Calculations on B2PN in Amm2 with DFT (LDA) yield an E_f of -0.3 eV per atom. With DFT (LDA), we obtain for CdMn2Rh3 in P4/mmm (remark: doubtful: it includes the strain energy of another functional's geometry) an E_f of 0.0 eV per atom. With DFT (PBEsol), we obtain for Gd6As2P3Te in C2/m an E_f of -1.6 eV per atom. With OFR2, we obtain for CoAuSn in I4/mmm (remark: doubtful: it includes the strain energy of another functional's geometry) an E_f of 0.1 eV per atom. With DFT (r2SCAN), we obtain for Sc2SbSe in R-3m an E_f of -1.5 eV per atom. With DFT (PBEsol), we obtain for Hf2CrSi6 in C222 an E_f of -0.5 eV per atom. Calculations on Mg4CdHgTe6 in P1 with WC (remark: doubtful: it includes the strain energy of another functional's geometry) yield an E_f of -0.6 eV per atom. Calculations on Sc2NiGa2 in Amm2 with MACE-MPA-0 (machine-learned potential) yield an E_f of -0.6 eV per atom. Calculations on Ga5P3Se3 in Pmm2 with hybrid DFT (HSE06) (remark: doubtful: it includes the strain energy of another functional's geometry) yield an E_f of -0.6 eV per atom. Calculations on TiZr2Ru4Ge2Si2 in Immm with hybrid DFT (HSE06) yield an E_f of -0.8 eV per atom. With DFT (LDA), we obtain for NaBiPb2O6 in C2/m (remark: doubtful: it includes the strain energy of another functional's geometry) an E_f of -1.3 eV per atom. With MS2, we obtain for TaRu7 in Fm-3m (remark: doubtful: it includes the strain energy of another functional's geometry) an E_f of 0.0 eV per atom. Calculations on Hf4MoS8Te2 in P3m1 with hybrid DFT (HSE06) (remark: doubtful: it includes the strain energy of another functional's geometry) yield an E_f of -1.3 eV per atom. Calculations on MoCoSi in F-43m with DFT (LDA) yield an E_f of -0.3 eV per atom. Calculations on FeNi5As in P4/mmm with hybrid DFT (HSE06) (remark: doubtful: it includes the strain energy of another functional's geometry) yield an E_f of -0.2 eV per atom. Calculations on MgTi2C in R-3m with DFT (PBEsol) yield an E_f of -0.5 eV per atom. With DFT (r2SCAN), we obtain for Ag3TiF7 in R3m an E_f of -2.3 eV per atom. With DFT (PBEsol), we obtain for tI16-B2CO an E_f of -0.9 eV per atom. Experimentally, K2CO3 (P21/c) has a formation enthalpy of -1151 kJ/mol (298 K). With DFT (r2SCAN), we obtain for K2CO3 in P21/m an E_f of -1.9 eV per atom. Calculations on CaTiH4 in R-3m with MACE-MPA-0 (machine-learned potential) yield an E_f of -0.5 eV per atom. Calculations on PbZrSi2O7 in C2 with MS2 (remark: doubtful: it includes the strain energy of another functional's geometry) yield an E_f of -2.8 eV per atom. Calculations on Cu2Ag6In in Immm with SOGGA11 yield an E_f of 0.0 eV per atom. Calculations on LiAl2NbO6 in R3 with DFT (PBEsol) yield an E_f of -2.8 eV per atom. Calculations on TaW2S2Se4 in P3m1 with DFT (LDA) (remark: doubtful: it includes the strain energy of another functional's geometry) yield an E_f of -0.8 eV per atom. With DFT (PBEsol), we obtain for Re3Si2Te6 in P-31c an E_f of 0.3 eV per atom. With DFT (PBEsol), we obtain for Fe3Al2Ge in P-3m1 an E_f of -0.3 eV per atom. With SCAN+rVV10, we obtain for Ba2CoZnN in P4/mmm an E_f of -0.3 eV per atom. In experiments on MgS (Fm-3m), the formation enthalpy is -347.5 kJ/mol. Calculations on magnesium monosulfide in P3m1 with DFT (PBEsol) yield an E_f of -1.4 eV per atom. With MACE-MPA-0 (machine-learned potential), we obtain for BaLu2O4 in Fd-3m an E_f of -3.5 eV per atom. Calculations on Ti6AgAu in Pm-3 with DFT (r2SCAN) yield an E_f of -0.2 eV per atom. Calculations on Li2TaO3 in Immm with LAK (remark: doubtful: it includes the strain energy of another functional's geometry) yield an E_f of -2.6 eV per atom. With DFT (PBEsol), we obtain for Cr2TaWN4 in P3 an E_f of -0.6 eV per atom.